compound, space group, system, theory, remark, result
Te2As2S, -, sheet, HSE06+D3, -, calculated smallest direct gap 1.457 eV
BaPb2, P-3m1, -, PET-OMAD-S (machine-learned potential), -, shear modulus (Hill average) 13.72 GPa; Young's modulus (Hill average) 35.62 GPa; elastic constant C11 53.12 GPa; elastic constant C12 22.80 GPa; elastic constant C13 20.46 GPa; elastic constant C33 36.54 GPa
Pd2AlCu, Pmma, 4 + 4 superlattice, DFT-r2SCAN, -, formation energy -0.6 eV per atom
S2Si, -, "2D form, bilayer, 0° twist, S atop S", MS1, -, ionization energy 6.7 eV
perovskite F3KZn, -, -, PBEsol+D3(BJ), doubtful: it includes the strain energy of another functional's geometry, formation energy -2.6 eV per atom
NbRu2Al, P4/mmm, -, DFT-r2SCAN, -, formation energy -0.7 eV per atom
ZrHfSi2, Pmn21, -, PET-MAD-S 1.6 (machine-learned potential), -, elastic Debye temperature 432.1 K
Pb2HfZrO6, Amm2, 2 + 2 superlattice, DFT-r2SCAN, -, formation energy -2.8 eV per atom